{"compound": "KLiTe", "space_group": "P-6m2", "method": "SevenNet-0 (machine-learned potential)", "bulk modulus [GPa]": 20}
{"compound": "Hf3S2Se3Te", "space_group": "P3m1, #156", "method": "rVV10", "bulk modulus [GPa]": 35}
{"compound": "PbFe2S4", "space_group": "I4/m, #87", "method": "HSE03", "bulk modulus [GPa]": 17}
{"compound": "Ba2MgCdGa6", "space_group": "C222", "method": "HSE06", "bulk modulus [GPa]": 47}